Simulation summary

Crystal & Space group & Case & Functional & Result \\
\hline
ZnBa3O4 & R-3c & - & Boltzmann equation in r²SCAN+rVV10 & coherence fraction κ_C/(κ_P + κ_C) at 300 K from r2SCAN BTE calculations 18.56 %; max-to-min anisotropy ratio of the phonon thermal conductivity at 300 K from r²SCAN BTE calculations 1.02; minimum over directions of the lattice thermal conductivity κ_l at 300 K from r2SCAN Boltzmann transport 2.21 W/m·K; r2SCAN BTE mode-averaged phonon linewidth normalized by frequency at 300 K 4.24 %; average lattice thermal conductivity at 300 K from the Boltzmann transport equation with r2SCAN 2.23 W/m·K \\
Y2AsTe & R-3m & - & DFT (r2SCAN) & spectral width of the hyperbolic region 0.40 eV; CIELAB chroma 7; lightness L* 57; a* value -1; yellowness (b*) -7; smallest principal plasma frequency ħω_p 3.07 eV \\
Zr9LaO20 & P1 & - & hybrid DFT (HSE06) & computed band gap 2.3 eV \\
Hf3PN & Cmcm & - & r²SCAN, with independent particles & imaginary part of the film's refractive index at 365 nm 2.21; real part of the film's complex refractive index at 365 nm 2.26 \\
osbornite (titanium mononitride) & - & (1 0 0) surface plane & r²SCAN+rVV10 & surface energy σ 1.8 J m⁻² \\
AlCo6Fe5 & P-3m1 & - & DFT (r2SCAN) & maximum local magnetic moment 3.09 Bohr magnetons; magnetization 2.11 T; unsigned degree of spin polarisation at E_F 44 %; magnetic energy difference ΔE = E_other − E_FM (lowest-energy other order) 60 meV per magnetic atom \\
CrCaTeO6 & Cc & - & r²SCAN+U & modulus of elasticity in shear 55 GPa; elastic modulus (E) 142 GPa \\
Cd5Au4Cs2 & Fmmm & - & DFT (r2SCAN) & B_0 32 GPa \\
alpha-quartz germanium oxide & P3121 & - & DFT (r2SCAN) & net magnetic moment μ 0.0 Bohr magnetons per atom \\
BiScO3 & R3c & - & hybrid DFT (HSE06) & formation energy per atom -2.4 eV per atom \\
PmS2 & P21/c & - & DFT (r2SCAN) & crystal density 5.33 g/cm^3; ΔE vs. competing phases -31 meV/atom \\
Zr2Ge & I4/mcm & - & DFT (r2SCAN) & ρ × λ 18.8 10⁻¹⁶ Ω m²; best-axis ρλ product 11.4 10⁻¹⁶ Ω m²; ρ_0λ along the worst transport axis 28.1 10⁻¹⁶ Ω m²; current spin polarisation (positive for majority spin) 0.00 % \\
TcSc3 & P63/mmc & - & r²SCAN+rVV10, from the optical spectrum & Drude plasma energy ħω_p 3.22 eV \\
RuGaO4 & Cmmm & - & DFT (r2SCAN) & crystal density 6.22 g/cm^3; ΔE vs. competing phases 21 meV/atom; atomisation energy per atom 4.84 eV per atom; D(E_F) 0.11 per eV per atom \\
Ga4AsP3 & P-43m & - & r²SCAN, at 300 K with vibrations & r2SCAN volume at 300 K including vibrational effects 21.00 Å³ per atom \\
Al2Cu2Te3S & C2 & - & a thermal average over PBEsol's bands (fitted to HSE06's, with spin-orbit coupling) & conductivity effective mass of holes from the HSE06 band structure 0.523 m_0 \\